crystal; case; method; remark; mean anion shift relative to the cation sublattice [angstrom]; average dynamical charge per anion along the switching path [e]
polar Pca21 HfO2 containing 6.25 Sr atoms per 100 cation sites and 3.12 compensating vacancies per 100 O sites (dopants successively filling adjacent cation sheets normal to [001]); homogeneous switching via polar/spacer layer exchange, stress-free Hf30Sr2O62 cell; r²SCAN+rVV10; -; 0.520; -1.94
polar orthorhombic (Pca21) Hf0.5Zr0.5O2 with Sr on 3.12% of the cation sites and compensating vacancies on 1.56% of the O sites; (111) thin film, in-plane biaxial strain -1%, one Zr16Hf15SrO63 quasirandom supercell, homogeneous ferroelectric switching along the polar/spacer layer-exchange path; r²SCAN+rVV10; -; 0.545; -1.96
Al,H-codoped polar orthorhombic Hf0.5Zr0.5O2 (Pca2₁) with Al on 6.25% of cation sites and H on 3.12% of anion sites; cell relaxed to zero stress, single Hf15Zr15Al2O62H2 SQS, all units switched together via the tetragonal structure; r²SCAN+rVV10; -; 0.494; -1.92
polar orthorhombic (Pca21) ZrO2 with La on 6.25% of the cation sites and Nb on 6.25% of the cation sites; (001) film at 0% biaxial strain, one quasi-random Zr28La2Nb2O64 cell, uniform polarization reversal with oxygen crossing the cation planes, through Pbcm; r²SCAN+rVV10; -; 0.725; -2.01
polar orthorhombic (Pca21) HfO2 with Y on 6.25% of the cation sites and compensating vacancies on 1.56% of the O sites; (001) film at +3% biaxial strain, one quasi-random Hf30Y2O63 cell, uniform polarization reversal with oxygen crossing the cation planes, through Pbcm; r²SCAN+rVV10; -; 0.769; -2.10
polar o-Hf0.5Zr0.5O2 co-doped on the cation sublattice with Ge (6.25%) and Ti (6.25%); cell relaxed to zero stress, single Hf14Zr14Ge2Ti2O64 SQS, all units switched together via the tetragonal structure; r²SCAN+rVV10; -; 0.455; -1.92
wurtzite AlN alloyed with B and Lu at 16.7% and 16.7% of the cation sites, respectively; fully relaxed, one Al32B8Lu8N48 SQS, uniform switching through the layered hexagonal (P6_3/mmc) structure; r²SCAN+rVV10; -; 1.092; -2.99
polar orthorhombic (Pca21) Hf0.5Zr0.5O2 with Tb on 6.25% of the cation sites and compensating vacancies on 1.56% of the O sites; cell relaxed to zero stress, single Hf15Zr15Tb2O63 SQS, all units switched together via the tetragonal structure; r²SCAN+rVV10; -; 0.535; -1.96
w-GaN with 2.08% P on the anion sublattice; zero stress, Ga48PN47 supercell, homogeneous polarization switching via the layered hexagonal phase; r²SCAN+rVV10; -; 1.283; -2.97
polar orthorhombic (Pca21) HfO2 with Y on 12.5% of the cation sites and compensating vacancies on 3.12% of the O sites; biaxially strained (0%) (111) film, single Hf28Y4O62 SQS, coherent polarization reversal through the tetragonal structure; r²SCAN+rVV10; the tetragonal structure is distorted; 0.411; -1.99
S-substituted polar orthorhombic Hf0.5Zr0.5O2 (Pca2_1) with S on 1.56% of the anion sites; stress-free boundary conditions, one quasirandom Hf16Zr16O63S simulation cell, whole-cell polarization switching that swaps polar and spacer layers; r²SCAN+rVV10; -; 0.574; -1.95
polar orthorhombic (Pca21) ZrO2 with Ga on 6.25% of the cation sites and compensating vacancies on 1.56% of the O sites; (111) thin film, in-plane biaxial strain +1%, one Zr30Ga2O63 quasirandom supercell, homogeneous ferroelectric switching along the polar/spacer layer-exchange path; r²SCAN+rVV10; -; 0.449; -1.96
wurtzite ZnO alloyed with Na and Ga at 16.7% and 16.7% of the cation sites, respectively; fully relaxed, one Zn32Na8Ga8O48 SQS, uniform switching through the layered hexagonal (P6_3/mmc) structure; r²SCAN+rVV10; -; 1.227; -2.03
polar orthorhombic (Pca21) ZrO2 with Zn on 3.12% of the cation sites and compensating vacancies on 1.56% of the O sites; (001) film at 0% biaxial strain, one quasi-random Zr31ZnO63 cell, uniform polarization reversal with the polar and spacer layers swapping roles; r²SCAN+rVV10; -; 0.544; -1.97